Cl diffusion in bulk fcc Ir
functional: RPBE
remark: the same calculation in r2SCAN missed its lab check
migration barrier of the Cl_Ir–V_Ir complex: 2.98 eV